Simulation summary

- H<sub>3</sub>PO<sub>4</sub> attack on a Si(OSiH<sub>3</sub>)(OH)F-OSiH<sub>3</sub> cluster representing SiO<sub>2</sub> with Si–O bond rupture in aqueous medium, 3 further explicit waters, etchant at 1 mol/L, associative path: ωB97M-V/C-PCM//B3LYP-D4 (remark: this method missed its lab check; in ωB97M-V/SMD it lies below a neighboring minimum, so is no barrier from that side) activation free energy from the separated reactants to the first transition state (Si–O bond formation) at 25 °C 33.0 kJ/mol
- cleavage of the Si–O bond by H<sub>2</sub>O<sub>2</sub> (O–O bond retained) in water for the Si(OSiH<sub>3</sub>)F<sub>2</sub>-OSiH<sub>3</sub> cluster model of SiO<sub>2</sub>, 3 further explicit waters, etchant at 1 mol/L, associative path: ωB97M-V/C-PCM//B3LYP-D4 (remark: this method missed its lab check; in ωB97M-V/SMD it lies below a neighboring minimum, so is no barrier from that side) ΔG at 25 °C from the separated reactants to the first transition state (Si–O bond formation with hydrogen transfer) 57.8 kJ/mol
- aqueous-phase Si–Br cleavage through HF attack on a SiH<sub>2</sub>(SiH<sub>3</sub>)–Br cluster representing silicon after halogen etching, 3 further explicit waters, etchant at 1 mol/L, associative path: LC-ωPBE-D3(BJ)/SMD//B3LYP-D4 (remark: this method missed its lab check; in ωB97M-V/SMD it lies below a neighboring minimum, so is no barrier from that side) ΔG‡(TS1) relative to separated reactants (Si–F formation + 2 H transfers, 25 °C) 28.1 kJ/mol
- hydrolysis of the Si-H bond of Si(GeH<sub>3</sub>)<sub>3</sub>-H (SiGe cluster model) in water, 3 further explicit waters, in pure water, associative path: ωB97M-V/SMD//B3LYP-D4 (remark: this method missed its lab check; in ωB97M-V/SMD it lies below a neighboring minimum, so is no barrier from that side) ΔG‡(TS1) relative to separated reactants (Si–O formation + 2 H transfers, 25 °C) 116.6 kJ/mol
- HF-facilitated reaction of water with SiH<sub>3</sub>-Br that breaks the Si–Br bond in aqueous solution, 3 further explicit waters, etchant at 1 mol/L, associative path: DLPNO-CCSD(T)/CBS//B3LYP-D4 plus ωB97M-V/SMD solvation (remark: this method missed its lab check; no saddle was found, so a constrained structure stands in for it) activation free energy from the separated reactants to the first transition state (Si–O bond formation) at 25 °C 31.8 kJ/mol
- aqueous germanium–germanium bond oxidation in the Ge(GeH<sub>3</sub>)F<sub>2</sub>–GeH<sub>3</sub> cluster model of Ge with peracetic acid as the oxidant, 3 further explicit waters, etchant at 1 mol/L, multistep oxidation: PBE0-D3(BJ)/SMD//B3LYP-D4 (remark: this method missed its lab check; in ωB97M-V/SMD it lies below a neighboring minimum, so is no barrier from that side) ΔG at 25 °C from the separated reactants to the first transition state (Ge–O bond formation with hydrogen transfer) 37.1 kJ/mol
- the aqueous cleavage of the Si-Si bond of SiH2(OH)-SiH2BH3⁻ (a cluster model of boron-doped silicon) by HF, 3 further explicit waters, etchant at 1 mol/L, associative path: r2SCAN-D4/SMD//B3LYP-D4 (remark: this method missed its lab check; in ωB97M-V/SMD it lies below a neighboring minimum, so is no barrier from that side) ΔG‡(TS1) relative to separated reactants (Si–F formation + 2 H transfers, 25 °C) 60.6 kJ/mol
- OH⁻-induced splitting of SiH<sub>2</sub>F-GeH<sub>3</sub> (SiGe model cluster) at its Si–Ge bond under aqueous conditions, 3 further explicit waters, etchant at 1 mol/L, associative path: r2SCAN-D4/SMD//B3LYP-D4 (remark: this method missed its lab check; no saddle was found, so a constrained structure stands in for it; in ωB97M-V/SMD it lies below a neighboring minimum, so is no barrier from that side) ΔG at 25 °C from the separated reactants to the first transition state (Si–O bond formation with hydrogen transfer) 30.0 kJ/mol
- NH<sub>2</sub>O⁻-induced splitting of SiF<sub>3</sub>-OSiH<sub>3</sub> (SiO<sub>2</sub> model cluster) at its Si–O bond under aqueous conditions, 3 further explicit waters, etchant at 1 mol/L, associative path: ωB97M-V/SMD//B3LYP-D4 (remark: this method missed its lab check; no saddle was found, so a constrained structure stands in for it; in ωB97M-V/SMD it lies below a neighboring minimum, so is no barrier from that side) ΔG at 25 °C from the separated reactants to the first transition state (Si–N bond formation with hydrogen transfer) 32.0 kJ/mol
- the aqueous cleavage of the Si-O bond of SiF3-OSiH3 (a cluster model of SiO2) by HF2⁻, 3 further explicit waters, etchant at 1 mol/L, associative path: ωB97M-V/C-PCM//B3LYP-D4 (remark: this method missed its lab check; in ωB97M-V/SMD it lies below a neighboring minimum, so is no barrier from that side) ΔG at 25 °C from the separated reactants to the first transition state (Si–F bond formation with hydrogen transfer) 25.2 kJ/mol, Gibbs free energy of TS3 (H transfer) relative to the separated reactants at 25 °C -33.9 kJ/mol
- aqueous cleavage of the Ge-O bond of GeH(GeH3)2-OH (a cluster model of germanium) by F⁻, 3 further explicit waters, etchant at 1 mol/L, associative path: r2SCAN-D4/SMD//B3LYP-D4 (remark: this method missed its lab check; no saddle was found, so a constrained structure stands in for it) activation free energy from the separated reactants to the first transition state (Ge–F bond formation) at 25 °C 63.0 kJ/mol, Gibbs free energy of TS3 (Ge-O bond cleavage) relative to the separated reactants at 25 °C 82.6 kJ/mol
- aqueous-phase Si–Br bond breaking by F⁻ attack on a Si(SiH<sub>3</sub>)<sub>3</sub>–Br cluster representing silicon after halogen etching, 3 further explicit waters, etchant at 1 mol/L, associative path: r2SCAN-D4/SMD//B3LYP-D4 (remark: this method missed its lab check; no saddle was found, so a constrained structure stands in for it; in ωB97M-V/SMD it lies below a neighboring minimum, so is no barrier from that side) activation free energy from the separated reactants to the first transition state (Si–F bond formation) at 25 °C 36.3 kJ/mol